Computed values

At the SOGGA level, UAuSb2 (P4/nmm) (+1% biaxial strain in the (001) plane) shows a mean density of states in a window of roughly ±0.4 eV centred on EF of 1.667 states/eV per atom and a maximum local spin moment of 2.175 μB. At the DFT (LDA) level, Mg₂Pb₃SnS₆ (P3m1, no. 156) (remark: doubtful: it includes the strain energy of another functional's geometry) shows a ΔHf of -1.01 eV per atom.